First-principles data

- Ag1 Te2 (P$\bar{3}$m1, #164), (11$\bar{2}$1) surface: r2SCAN+rVV10 surface energy 0.4 J/m2
- Ga3 N16 P3 Si6 (P1, #1), (100) surface: r²SCAN (remark: may be polar) surface energy 2.5 J/m2
- Al2 Ge1 N4 Zn1 (I$\bar{4}$, #82), (102) surface: r²SCAN surface energy 2.3 J/m2
- Cs3TaO4 (P63mc), (11-20) surface: r²SCAN (remark: perhaps lowered by a distortion) surface energy 0.1 J/m2
- Hf1 O10 Ta2 Te1 (I$\bar{4}$m2, #119), (103) surface: r²SCAN (remark: may be polar) surface energy 1.3 J/m2
- SrI$_2$·6H$_2$O (P321, #150), (11$\bar{2}$1) surface: r2SCAN+rVV10 surface energy 0.2 J/m2
- Ga2 O7 Pt2 (C2/m, #12), (10$\bar{1}$) surface: r²SCAN surface energy 1.1 J/m2
- Ti4TaN5 (P63/mmc), (20-23) surface: r²SCAN surface energy 2.5 J/m2
- Ag2 Au1 Ge2 P6 Si3 (I$\bar{4}$2m, #121), (100) surface: r²SCAN (remark: may be polar) surface energy 1.0 J/m2
- CsRb8AuO (Cmcm), (021) surface: r²SCAN (remark: perhaps lowered by a distortion) surface energy 0.1 J/m2
- Nb4 Ni28 Ta5 (C2/m, #12), (203) surface, spin polarisation off: r²SCAN surface energy 2.9 J/m2
- K1 Te1 Tl1 (Pnma, #62), (010) surface: r2SCAN+rVV10 surface energy 0.3 J/m2